Simulation summary

We ran r2SCAN+rVV10//rev-vdW-DF2 on SiHI3* → SiHI2* + I* on Co/Si-terminated CoSi2(110) (remark: the same calculation in rev-vdW-DF2 missed its lab check; an earlier saddle may be higher; it probably has a faster way to split; no saddle, and the path may rise further) and found that its ΔE_max of the proposed path vs. adsorbed reactant is 0.22 eV and its maximum energy along the proposed reaction path, relative to the gas-phase reactant is -0.99 eV.
When dissociation of adsorbed H2O2 into 2 adsorbed OH on Mo(110) at an O precoverage of 10.7 nm⁻² (A = 1.12 nm²) is calculated with optB88-vdW//rev-vdW-DF2 (remark: the same calculation in rev-vdW-DF2 missed its lab check on clean surfaces' barriers; an adsorbed state may be short-lived; the layer has a lower arrangement that the search missed; no saddle, as the path falls straight to the products; the top lies below the separated reactants or products), the ΔE_max of the proposed path vs. adsorbed reactant is -0.01 eV.
When Ni(CO)4* dissociation to Ni(CO)3* + CO* on NiAl(100)-Al is calculated with r2SCAN+rVV10//rev-vdW-DF2 (remark: the same calculation in rev-vdW-DF2 missed its lab check; it probably has a faster way to split; no saddle, as the path falls straight to the products), the ΔE_max of the proposed path vs. adsorbed reactant is 0.05 eV and the maximum energy along the proposed reaction path, relative to the gas-phase reactant is -2.38 eV.